DFT results

transition-state theory on optB88-vdW//r²SCAN+rVV10 (no better than guessing on published processes) gives the initial uptake of (1,3-cyclohexadiene)(p-cymene)ruthenium with no inhibitor on bare Ru(0001) vs. a-Ta2O5 (4.7 OH/nm²) (precursor at 10 Pa) (remark: r2SCAN+rVV10 missed its lab check on sticking probabilities; first steps on ideal surfaces, not a film's selectivity; one patch of a glass that a learned potential made; the limits are for a further step that takes 1 s or no time; the slab has a lower form; this approach missed its lab check on selectivity; uptake on Ru(0001) may be too high; uptake on Ta2O5 may be too low) a lower limit of log10 of the uptake rate on Ru(0001) over that on Ta2O5 (150 °C) of 0.0, a lower limit of log10 of the uptake rate on Ru(0001) over that on Ta2O5 (250 °C) of 0.6, a lower limit of log10 of the uptake rate on Ru(0001) over that on Ta2O5 (350 °C) of 1.6, a upper limit of log10 of the uptake rate on Ru(0001) over that on Ta2O5 (150 °C) of 6.2, a upper limit of log10 of the uptake rate on Ru(0001) over that on Ta2O5 (250 °C) of 9.0 and a upper limit of log10 of the uptake rate on Ru(0001) over that on Ta2O5 (350 °C) of 10.9.